CuCo (100) surface in No. 12, d<sub>slab</sub> = 12.3 Å by EAM (force field) => specific surface energy 1.69 J/m2
Zr2Si in I4/mcm, (100) surface, 9.8 Å film by GGA-PBE => work function φ 2.85 eV
MoAs2 in C2/m, (100) surface, 15.8 Å film by GGA-PBE => work function φ 4.52 eV
chalcopyrite CuInSe2 in I-42d by PBE+D3(BJ) => calculated highest occupied to lowest unoccupied eigenvalue gap 0.000 eV
Cd6Hg2MgZnTe10 in Pm by PET-MAD-S 1.6 (machine-learned potential) => formation energy -0.55 eV/atom
GeSiC in No. 12, point defect Ga<sub>Si</sub>, x_Ga = 25% by GGA-PBE (remark: doubtful) => mean distance between the dopant and the closest atom 2.050 Å, change in average atomic volume 0.809 %
WCTe in Cmc21, sheet, 1 layer by GGA-PBEsol => D(E) averaged from about 0.2 eV below to about 0.2 eV above E<sub>F</sub> 0.447 states/eV per atom
HgPbSe<sub>2</sub> in No. 160, two-dimensional crystal, 1L nanosheet by r2SCAN+D3(BJ) => formation energy -0.18 eV/atom
In4AlGaP2As4 in P1 by SevenNet-l3i5 (machine-learned potential) => bulk modulus B<sub>0</sub> 56 GPa
MgCaO<sub>4</sub> in No. 14 by GGA-PBEsol (remark: doubtful) => electron band mass 1.94 m_e
ordered Sn<sub>0.125</sub>Si<sub>0.875</sub>C in No. 8 by PET-OMat-S (machine-learned potential) => bulk modulus B<sub>0</sub> 192 GPa
Al2SeS in R3m, sheet, 3 layers by GGA-PBEsol (remark: doubtful) => ionization potential 5.60 eV
MoWIr2O8 in P-1 by TPSS => D(E) averaged from about 0.4 eV below to about 0.4 eV above E<sub>F</sub> 0.369 states/eV per atom, spin polarisation of the electronic states near the Fermi level 21.49 %, maximum local spin moment 1.121 Bohr magnetons
ordered W<sub>0.5</sub>Mo<sub>0.5</sub>S<sub>1.75</sub>Se<sub>0.25</sub> in No. 8, point defect Sb<sub>W</sub> (site 2 of 2), 1 out of 4 by HSEsol (remark: doubtful) => net spin magnetic moment per cell 0.500 Bohr magnetons, maximum local spin moment 0.098 Bohr magnetons
Ni<sub>2</sub>MoFe<sub>2</sub> in No. 12 by PET-OMat-S (machine-learned potential) => shear sound speed (polycrystalline) 2.733 km s⁻¹, θ<sub>D</sub> from the mean sound velocity 398.7 K
MnP-type platinum silicide (010) surface, d<sub>slab</sub> = 7.2 Å by MACE-MPA-0 (machine-learned potential) => specific surface energy 1.46 J/m2
ordered W<sub>0.5</sub>Mo<sub>0.5</sub>Si<sub>2</sub> (110) surface in No. 74, d<sub>slab</sub> = 3.9 Å by GGA-PBEsol => specific surface energy 2.76 J/m2
VGeSn in Fdd2, (010) surface, 11.2 Å film by GGA-PBEsol => specific surface energy 1.12 J/m2
molybdenum disulfide, two-dimensional crystal by LAK => ionization potential 6.16 eV
Cu<sub>5</sub>Pt (100) surface in No. 12, d<sub>slab</sub> = 12.9 Å by GGA-PBEsol => density of states at the Fermi level 0.365 states/eV per atom
MoW<sub>2</sub>NbSe<sub>8</sub> in No. 187, point defect Bi<sub>W</sub>, x_Bi = 25% by r2SCAN+D3(BJ) => a-axis length 3.374 Å, c lattice constant 26.28 Å, average bond length at the dopant site (6 nearest neighbors) 2.894 Å, change in average atomic volume 3.498 %
delafossite CuInO2 in R-3m, (11-20) surface, 8.3 Å film by revPBE => ionization potential 4.24 eV
AlInSb2 in P-4m2 by GGA-PBEsol => InSb–AlSb mixing energy (F-43m endmembers as reference) 7.220 meV atom⁻¹
MoCrC2 in P63/mmc, neutral Cr vacancy, 32-atom cell by GGA-PBEsol => D(E) averaged from about 0.4 eV below to about 0.4 eV above E<sub>F</sub> 0.465 states/eV per atom
TiTaC<sub>2</sub> in No. 123 by GGA-PBE => D(E) averaged from about 0.2 eV below to about 0.2 eV above E<sub>F</sub> 0.296 states/eV per atom, mean carrier speed at the Fermi energy 6.958 10⁵ m/s
Zr2TiSi3O12 in P2 by GGA-PBEsol => volume 15.9 Å³/atom
TiSiCO<sub>6</sub> in No. 3 by GGA-PBEsol => highest Γ-point phonon frequency of the simulation cell 1197 cm^-1
PdCo<sub>2</sub> in No. 164, point defect Ga<sub>Co</sub>, -1% biaxial strain in the (0001) plane (cubic {111}), 5.56% Ga substitution by GGA-PBEsol => a-axis length 2.562 Å, c lattice constant 6.263 Å, average bond length at the dopant site (12 nearest neighbors) 2.582 Å, change in average atomic volume 0.282 %
Sr, (311) film, about 8 Å thick by rSCAN => calculated band gap 0.00 eV
Pt<sub>6</sub>SiGe<sub>2</sub> in No. 174 by PET-OMAD-S (machine-learned potential) => polycrystalline shear modulus in the Voigt-Reuss-Hill approximation 34.18 GPa, VRH Young's modulus 97.15 GPa, highest Γ-point phonon frequency of the simulation cell 362.7 cm^-1, Hill-averaged Poisson ratio 0.421, speed of sound (longitudinal, polycrystalline) 3.888 km s⁻¹, shear sound speed (polycrystalline) 1.434 km s⁻¹
ordered W<sub>0.75</sub>Mo<sub>0.25</sub>S<sub>2</sub> in No. 187 by PBE+D3(BJ) => a-axis length 3.153 Å, c lattice constant 24.26 Å
Sn<sub>4</sub>Ni<sub>3</sub> (110) surface in No. 12, d<sub>slab</sub> = 3.8 Å by r²SCAN => mean nearest-neighbour (NN) spacing 2.528 Å, distance between the top and bottom atomic planes of the slab 2.764 Å, shortest interatomic distance d<sub>min</sub> 2.503 Å